Calculated properties

crystal; space group; system; theory; surface energy σ [J/m²]
orthorhombic Ag₄₇BiS₂₄ (silver bismuth sulfide); Amm2, no. 38; (001) facet, same orientation, cut at a different position; DFT (r2SCAN); 0.28
GeSi; P21; (100) surface; DFT (r2SCAN); 1.27